First-principles data

Al5GaN6 [P31m], neutral interstitial O atom (O_{i}), 36-atom cell by r²SCAN -> largest shift of a host atom 0.552 Å
TiMoS2Se2 [P-6m2], neutral O interstitial, 24-atom cell by PBE+D3(BJ) -> largest shift of a host atom 0.700 Å
CdIn4O8Zn [F-43m], neutral In self-interstitial (In_{i}), 28-atom cell by GGA-PBEsol -> largest shift of a host atom 1.709 Å
Ba2CuHgO4 [P4/mmm], neutral O self-interstitial (O_{i}), 32-atom cell by GGA-PBEsol -> largest shift of a host atom 0.208 Å
Hf2O8TiZr [I-42m], neutral vacancy on the O sublattice (V_{O}) (4-fold site), 24-atom cell by r²SCAN -> largest shift of a host atom 0.221 Å
AgCl3Li2 [Immm], neutral Ag self-interstitial (Ag_{i}), 30-atom cell by GGA-PBEsol -> largest shift of a host atom 0.712 Å
C2Mo3P4Ti3 [P-3m1], neutral Ti self-interstitial (Ti_{i}), 48-atom cell by r²SCAN -> largest shift of a host atom 1.800 Å
Ge3N8Si3 [R3], neutral Si self-interstitial (Si_{i}), 28-atom cell by GGA-PBEsol -> largest shift of a host atom 1.365 Å
Cu3Se2 [Cm], neutral O interstitial, 30-atom cell by r²SCAN -> largest shift of a host atom 0.476 Å
NbO8Zr3 [Pmm2], neutral vacancy on the O sublattice (V_{O}) (site 3 of 6), 24-atom cell by GGA-PBE -> largest shift of a host atom 0.329 Å
CGeSi2 [P1], neutral C on the Si site (C_{Si}) (site 4 of 6), 36-atom cell by GGA-PBEsol -> largest shift of a host atom 0.430 Å
scheelite-type hafnium germanate, neutral O self-interstitial (O_{i}), 24-atom cell by GGA-PBE -> largest shift of a host atom 0.874 Å
Cu7InO4 [C2/m], neutral Cu self-interstitial (Cu_{i}), 24-atom cell by GGA-PBE -> largest shift of a host atom 1.262 Å
GaSb [P3m1], neutral Sb interstitial, 36-atom cell by GGA-PBE -> largest shift of a host atom 2.223 Å
GeO4Si [C2221], neutral O self-interstitial (O_{i}), 24-atom cell by GGA-PBEsol -> largest shift of a host atom 0.880 Å
Cd3S2Te4Zn3 [P3m1], neutral S self-interstitial (S_{i}), 36-atom cell by GGA-PBEsol -> largest shift of a host atom 1.069 Å
AlVC2 [R3m], neutral Al interstitial, 28-atom cell by GGA-PBEsol -> largest shift of a host atom 0.206 Å
Ge2Si3 [P-1], neutral Cu interstitial, 30-atom cell by GGA-PBEsol -> largest shift of a host atom 0.066 Å
L12 MnPt3, neutral interstitial H atom (H_{i}), 32-atom cell by GGA-PBE -> largest shift of a host atom 0.074 Å
ZrCl3 (zirconium(III) chloride) [P63/mcm], neutral interstitial N atom (N_{i}), 24-atom cell by PBE+D3(BJ) -> largest shift of a host atom 1.085 Å
GaInMgO4 [R3m], neutral O self-interstitial (O_{i}), 28-atom cell by GGA-PBEsol -> largest shift of a host atom 0.817 Å
YNbO4 (yttrium orthoniobate) [P21], neutral Y self-interstitial (Y_{i}), 24-atom cell by GGA-PBE -> largest shift of a host atom 0.306 Å
Cl2Sb2WZr [P-6m2], neutral interstitial F atom (F_{i}), 24-atom cell by rev-vdW-DF2 -> largest shift of a host atom 0.158 Å
Ga2InO6Sc [P-3m1], neutral Sc self-interstitial (Sc_{i}), 30-atom cell by GGA-PBEsol -> largest shift of a host atom 0.408 Å